Calculated properties

Formula  Space group  Theory  Bulk modulus [GPa]
Ba₂OsO₃N  Cmcm  r²SCAN  129